First-principles data

As measured, unstrained Ti2CGe (211 MAX phase, P63/mmc) has a resistivity of 30 μΩ cm (300 K).
Q: What does PBEsol give for Ti2CGe MAX phase [P63/mmc] (+1.5% uniaxial strain along [0001])?
A: The phonon-induced electrical resistivity parallel to the basal plane at room temperature is 14.79 μΩ-cm, the ρc (phonon-limited, 300 K) is 18.07 μΩ-cm, the λep is 0.299 and the electron mean free path (EMFP) at room temperature is 9.002 nm.

Task: estimate the PET-MAD-S 1.6 (machine-learned potential) result for AsNaSr [#189].
Answer: enthalpy of formation -1.1 eV/atom

Q: What does PBEsol give for S2Ti [#141]?
A: The lowest optical phonon frequency at Γ (imaginary shown as negative) is 60.86 cm⁻¹.

Q: What does PBE give for Cr3Si-type AlMo3 (remark: doubtful: it includes the strain energy of another functional's geometry)?
A: The enthalpy of formation is -0.2 eV/atom.

Q: What does PBEsol give for AlGa3P4 [#215] (on the lattice of Ga3AlAs4)?
A: The average nearest-neighbor distance ⟨dNN⟩ is 2.453 Å and the average P-site bond length (4 nearest neighbors) is 2.454 Å.

Task: estimate the LAK result for BeCu3Zn2 [#164].
Answer: theoretical band gap 0.0 eV

Task: estimate the PBEsol result for rhombohedral Al4C3 [R-3m] (+0.5% biaxial strain in the (0001) plane).
Answer: c33 366.1 GPa, c44 105.2 GPa, total energy per atom referenced to zero strain 0.694 meV atom⁻¹, mean in-plane stress σ∥ (positive = tensile) 2.124 GPa, isotropic Poisson ratio (VRH) 0.215 and longitudinal acoustic velocity (polycrystalline average) 10.25 km s⁻¹

Q: What does SCAN give for MgAu [P4/nmm] (on the lattice of TiAu)?
A: The DOS near EF (about ±0.2 eV) is 0.294 states/eV per atom and the Fermi-surface average of vF is 10.02 10⁵ m/s.